Task: estimate the rev-vdW-DF2 result for the reaction Mo(CH3)Cl4* → MoCl4* + CH3* on Mo(321) (remark: this method puts whole depositions too far uphill).
Answer: reaction energy at infinite separation of the adsorbed species -1.12 eV